Calculated properties

aqueous protolytic equilibrium [Ni(NH2OH)(H2O)5]²⁺ ⇄ [Ni(NH2OH)(OH)(H2O)4]⁺ + H⁺, ligand, in any protonation state: hydroxylamine; r2SCAN-D4/SMD//B3LYP-D4 with no outer waters and a literature proton hydration energy (remark: the same calculation in ωB97M-V/SMD missed its lab check; the method's mean absolute error on like measurements is 4.0 log units); −log K_a at 25 °C 5.4
reaction [Pt(SO4)(H2O)3](aq) ⇌ [Pt(SO4)(OH)(H2O)2]⁻(aq) + H⁺(aq), ligand, in any protonation state: sulfate; ωB97M-V/C-PCM//B3LYP-D4 with no outer waters and a literature proton hydration energy (remark: the same calculation in ωB97M-V/SMD missed its lab check); −log K_a at 25 °C -0.2
the aqueous equilibrium [Pt(C3H2O4)(H2O)2] ⇌ [Pt(C3H2O4)(OH)(H2O)]⁻ + H⁺, ligand, in any protonation state: malonate; LC-ωPBE-D3(BJ)/SMD//B3LYP-D4 with no outer waters and a literature proton hydration energy (remark: the same calculation in ωB97M-V/SMD missed its lab check; the method's mean absolute error on like measurements is 4.1 log units; a structure keeps a stray imaginary mode); −log K_a at 25 °C 5.9
aqueous acid–base equilibrium [Ca(C3H2O4)(H2O)7] ⇌ [Ca(C3H2O4)(OH)(H2O)5]⁻ + H⁺ + H2O, ligand, in any protonation state: malonate; ωB97M-V/SMD//B3LYP-D4 with 12 explicit outer waters (remark: this method missed its lab check; the method's mean absolute error on like measurements is 1.6 log units); −log K_a at 25 °C 13.0; Δ_rG° at 25 °C 74.0 kJ mol⁻¹
aqueous protolytic equilibrium [Pd(C2H7NO)(H2O)2]²⁺ ⇄ [Pd(C2H6NO)(H2O)2]⁺ + H⁺, ligand, in any protonation state: ethanolamine; ωB97M-V/SMD//B3LYP-D4 with no outer waters and a literature proton hydration energy (remark: this method missed its lab check; the method's mean absolute error on like measurements is 4.1 log units); −log K_a at 25 °C -0.8; Δ_rG° at 25 °C -4.4 kJ mol⁻¹
the aqueous equilibrium [Au(NO3)(H2O)] ⇌ [Au(NO3)(OH)]⁻ + H⁺, ligand, in any protonation state: nitrate; r2SCAN-D4/SMD//B3LYP-D4 with 12 explicit outer waters (remark: the same calculation in ωB97M-V/SMD missed its lab check; the method's mean absolute error on like measurements is 2.6 log units); −log K_a at 25 °C 3.6
dissociation of [Ru(NO3)2(H2O)4]⁺ into [Ru(NO3)2(OH)(H2O)3] and H⁺ in aqueous solution, ligand, in any protonation state: nitrate; ωB97M-V/C-PCM//B3LYP-D4 with no outer waters and a literature proton hydration energy (remark: the same calculation in ωB97M-V/SMD missed its lab check); −log K_a at 25 °C -6.8
the aqueous equilibrium [Sn(C2O4)(H2O)2] ⇌ [Sn(C2O4)(OH)(H2O)]⁻ + H⁺, ligand, in any protonation state: oxalate; ωB97M-V/SMD//B3LYP-D4 with 12 explicit outer waters (remark: this method missed its lab check; the method's mean absolute error on like measurements is 1.6 log units); −log K_a at 25 °C 2.9; Δ_rG° at 25 °C 16.4 kJ mol⁻¹
dissociation of [Pt(C2H4NO2)(H2O)2]⁺ into [Pt(C2H4NO2)(OH)(H2O)] and H⁺ in aqueous solution, ligand, in any protonation state: glycinate; LC-ωPBE-D3(BJ)/SMD//B3LYP-D4 with no outer waters and a literature proton hydration energy (remark: the same calculation in ωB97M-V/SMD missed its lab check; the method's mean absolute error on like measurements is 4.1 log units); −log K_a at 25 °C 5.0
deprotonation of aqueous [Ag(C2H4NO2)(H2O)3] to give [Ag(C2H4NO2)(OH)]⁻, 2 H2O and H⁺, ligand, in any protonation state: glycinate; DLPNO-CCSD(T)/CBS//B3LYP-D4 plus ωB97M-V/SMD solvation with no outer waters and a literature proton hydration energy (remark: the same calculation in ωB97M-V/SMD missed its lab check; the method's mean absolute error on like measurements is 4.4 log units); −log K_a at 25 °C 8.5
reaction [Fe(C6H6O7)(H2O)3](aq) ⇌ [Fe(C6H5O7)(H2O)3]⁻(aq) + H⁺(aq), ligand, in any protonation state: citrate; PBE0-D3(BJ)/SMD//B3LYP-D4 with 12 explicit outer waters (remark: the same calculation in ωB97M-V/SMD missed its lab check; the method's mean absolute error on like measurements is 2.2 log units); −log K_a at 25 °C 1.2
reaction [Au(C2H4NO2)(H2O)](aq) ⇌ [Au(C2H4NO2)(OH)]⁻(aq) + H⁺(aq), ligand, in any protonation state: glycinate; ωB97M-V/SMD//B3LYP-D4 with no outer waters and a literature proton hydration energy (remark: this method missed its lab check; the method's mean absolute error on like measurements is 4.1 log units); −log K_a at 25 °C 4.6; Δ_rG° at 25 °C 26.1 kJ mol⁻¹
reaction [WO2(C2H4O2)2(OH)2](aq) ⇌ [WO2(C2H3O2)2(OH)(H2O)]⁻(aq) + H⁺(aq), ligand, in any protonation state: acetate; DLPNO-CCSD(T)/CBS//B3LYP-D4 plus ωB97M-V/SMD solvation with no outer waters and a literature proton hydration energy (remark: the same calculation in ωB97M-V/SMD missed its lab check; the method's mean absolute error on like measurements is 4.4 log units); −log K_a at 25 °C 0.8
dissociation of [Pb(H3SiO4)(H2O)3]⁺ into [Pb(H3SiO4)(OH)(H2O)2] and H⁺ in aqueous solution, ligand, in any protonation state: silicate; PBE0-D3(BJ)/SMD//B3LYP-D4 with no outer waters and a literature proton hydration energy (remark: the same calculation in ωB97M-V/SMD missed its lab check; the method's mean absolute error on like measurements is 4.1 log units); −log K_a at 25 °C 8.2
aqueous protolytic equilibrium [Sn(C6H5N3)(H2O)3]²⁺ ⇄ [Sn(C6H5N3)(OH)(H2O)2]⁺ + H⁺, ligand, in any protonation state: benzotriazole; PBE0-D3(BJ)/SMD//B3LYP-D4 with no outer waters and a literature proton hydration energy (remark: the same calculation in ωB97M-V/SMD missed its lab check; the method's mean absolute error on like measurements is 4.1 log units); −log K_a at 25 °C 2.3
aqueous protolytic equilibrium [Pt(NH3)3(H2O)]²⁺ ⇄ [Pt(NH3)3(OH)]⁺ + H⁺; PBE0-D3(BJ)/SMD//B3LYP-D4 with 12 explicit outer waters (remark: the same calculation in ωB97M-V/SMD missed its lab check; the method's mean absolute error on like measurements is 2.2 log units); −log K_a at 25 °C 1.3